## VO2(B) (space group #12)
r2SCAN+U results
formation energy per atom: -2.46 eV/atom
experiment: VO2 (P21/c): formation enthalpy = -715.5 kJ/mol (298 K)

## CuCr2O6 (space group #2)
r2SCAN+U results
formation energy per atom: -1.53 eV/atom